HISS predicts that CoCu (R$\bar{3}$m) has a net magnetic moment μ of 0.9 μ_B/atom. DFT-PBEsol gives the (11$\bar{2}$0) face of NdTlSe$_{2}$ (R$\bar{3}$m) (slab thickness = 4.2 Å) (remark: not the ground state) a net magnetic moment μ of 0.8 μ_B/atom. DFT-HSE06 predicts that the (0 1 0) face of V$_{3}$B$_{4}$ (Immm) (slab thickness = 6.0 Å) has a net magnetic moment μ of 0.3 μ_B/atom. BEEF-vdW predicts that Sr$_{2}$LaFe$_{3}$O$_{9}$ (P$\bar{3}$m1) has a net magnetic moment μ of 0.7 μ_B/atom. DFT-HSE06 predicts that the (1 0 0) face of Co$_{2}$AgCu (I4/mmm) (slab thickness = 3.6 Å) (remark: doubtful: the cells may be in different spin or electronic states, so their differences needn't come from the stated change) has a net magnetic moment μ of 1.0 μ_B/atom. DFT-PBEsol predicts that the (10-10) surface of Fe6SiGe2 (P-62m) (5.6 Å film) has a net magnetic moment μ of 1.4 μ_B/atom. HISS gives NaVF4 (P21/c) a net magnetic moment μ of 0.3 μ_B/atom. r²SCAN+rVV10 gives the (1 0 1) face of ScCr$_{2}$Ga$_{4}$ (I4/mmm) (slab thickness = 3.9 Å) (remark: doubtful: the cell's symmetry or starting geometry may have kept it from a lower structure) a net magnetic moment μ of 0.2 μ_B/atom. OFR2 gives Mn2Co3NiAu2N (Fmm2) a net magnetic moment μ of 1.2 μ_B/atom. HSE12s gives a (001)-oriented slab of Ti$_{2}$Co (approximately 10 Å thick, {100} in cubic notation) a net magnetic moment μ of 0.6 μ_B/atom. HSE12s gives FeCo3Ni8 (P-31m) a net magnetic moment μ of 1.4 μ_B/atom. HSEsol gives rutile VO2 (P42/mnm) a net magnetic moment μ of 0.3 μ_B/atom.